Simulation summary

InGaZnO4 (amorphous, quench rate = 270 K/ps), Ga atom (bonded to 4 O; 2.73 Å from the defect) at an O vacancy (charge +2; the missing O was bonded to 1 In, 1 Ga and 2 Zn; nearest metals Zn at 1.6 Å, In at 2.3 Å, Zn at 2.3 Å, Ga at 2.7 Å and In at 3.4 Å) by r2SCAN (remark: not checked against measurements; a learned potential made the glass; without the cell's charged background, about 0.2 eV higher per unit of positive charge; with the core hole its sign may differ) => initial-state Ga 1s binding-energy shift (relative to its element's mean in the defect-free film) 0.22 eV, initial-state Ga 1s binding-energy shift (relative to the same atom without the defect) -0.11 eV